Simulation summary

SrLaAuGe (110) surface in F-43m, #216, thickness t = 5.3 Å; WC; calculated E_gap 0.40 eV
Pt5Ni4, (001)-cut slab, around 8 Å thick, {210} surface in the parent cubic setting; HSE06; calculated E_gap 0.00 eV
CaAg3In (100) surface in I4mm, #107, thickness t = 10.3 Å; HISS+SOC; calculated E_gap 0.00 eV
MoCo3Si4 in R3; r2SCAN; unit cell dimension a 6.378 angstrom; lattice parameter c 8.019 angstrom; mass density 6.791 g/cm3; mean nearest-neighbor separation 2.311 angstrom; mean interatomic distance between silicon and its 13 nearest neighbouring atoms 2.617 angstrom